DFT results

Crystal & Space group & System & measured & Functional & Result \\
\hline
VMg$_2$O$_3$ & Immm, #71 & - & - & r2SCAN+U with the gap of HSE06, with independent particles & film extinction coefficient at 193 nm 0.05; n$_{film}$(193 nm) 2.03 \\
PrRuAl4 & Pmma & - & - & r²SCAN & E$_{form}$ -0.61 eV per atom \\
Zn2SnSiP4 & I-4 & - & - & r²SCAN & elastic shear modulus 50 GPa; elastic modulus 125 GPa \\
HgCaO$_2$ & R$\bar{3}$m, #166 & - & - & HSE & HSE06 electron DOS mass 2.46 m_e; electron complexity factor (HSE06) 6.8; HSE06 electron effective mass along the lightest direction 0.50 m_e; HSE06 electron effective mass along the heaviest direction 2.99 m_e; min[E$_{CB2}$(k) − E$_{CB1}$(k)] for k near the CBM (HSE06) 2.6 eV; assured Fermi surface complexity factor for electrons from HSE06 6.8 \\
VBO$_4$ & C222$_1$, #20 & - & - & r²SCAN & magnetic moment 0.00 μB/atom \\
Y3Ni4Ga4 & Immm & - & - & r²SCAN & bulk elastic modulus 103 GPa \\
hexagonal Bi$_2$Ge$_2$Te$_5$ & - & - & - & r2SCAN+rVV10 & maximum zone-center phonon frequency without the nonanalytic correction 159 cm⁻¹ \\
MoV$_3$O$_6$ & R32, #155 & - & - & r2SCAN+U+rVV10, with HSE06's ε∞ & maximum piezoelectric voltage constant g$_{33}$ 0.5 mV m/N; maximum thickness-mode coupling k_t² for longitudinal bulk acoustic waves 0.0 %; largest squared coupling factor of the thickness-shear mode 0.0 %; maximum energy harvesting figure of merit e$_{31}$,f²/ε 0.1 GPa \\
orthorhombic perovskite HfCaO$_3$ & - & - & linear thermal expansion coefficient 7 10⁻⁶/K (283 to 1573 K) & first-order quasi-harmonic phonons in HSE06 (with r2SCAN's k-mesh correction) & V(300 K) from first-order QHA with HSE06 12.86 A^3/atom; degree of cancellation of the positive part of the thermal expansion by negative-γ phonon modes at 300 K with the HSE06 hybrid functional 0.00 %; coefficient of thermal expansion α$_a$ at 300 K calculated with the HSE06 hybrid functional 2.8 ppm/°C; thermal expansion coefficient along the b axis at 300 K (HSE06) 9.1 ppm/°C; coefficient of linear thermal expansion α$_c$ along c at 300 K calculated with the HSE06 hybrid functional 12.3 ppm/°C; minimum principal thermal expansivity at 300 K calculated with HSE06 2.8 ppm/°C \\
Fe$_3$MnSi$_4$ & R3, #146 & - & - & r²SCAN & E$_{form}$ -0.28 eV per atom \\
YSc(BO3)2 & R-3 & - & - & HSE & calculated electronic band gap 6.65 eV \\
Sn$_4$Ni$_3$(11$\bar{1}$) slab & C2/m, #12 & no spin & - & r²SCAN & surface energy σ 1.07 J/m² \\
VNi2P3 & Pnma & (010) surface, no spin & - & r²SCAN & work function φ 5.17 eV \\
Cr$_2$Ta$_2$C$_3$ & R$\bar{3}$m, #166 & no spin & - & r²SCAN & E$_{form}$ -0.28 eV per atom \\
SnPd$_4$Sb$_3$ & Imm2, #44 & - & - & the bands' velocities (r2SCAN, with PBEsol's spin-orbit correction) & r2SCAN plasma energy including any spin-orbit correction 5.71 eV \\
Zn$_2$SiSe$_4$ & I$\bar{4}$, #82 & - & - & DD-r2SCANH with spin-orbit coupling & calculated electronic band gap 3.04 eV \\